Computed values

bismuth monotelluride (space group P4/mmm) / PET-OMAD-S (machine-learned potential) / relative energy (rocksalt phase = 0) 13.39 meV per atom